Computed values

According to r²SCAN ΔSCF on r²SCAN+rVV10 geometries, a surface W atom (bonded to H and 10 W; level with the adsorbate-free surface's top heavy atom; one of 2 alike) beside the adsorbed product of the step aniline → NHPh* + H* (aniline dissociates at a bond to H) on clean (110) surface of tungsten (0.88 nm⁻² coverage) (remark: its lab check passed, but had no case like this; the product may have lower forms) has an E_B(W 4f7/2) (E_F = 0, calibrated to one experimental line) of 31.19 eV, a W 4f7/2 chemical shift referenced to the substrate's own W 4f7/2 line of -0.20 eV, an initial-state component of the W 4f7/2 binding energy shift with respect to the substrate line of -0.06 eV and a W 4f7/2 core-level shift from the substrate line (final-state part only) of -0.14 eV.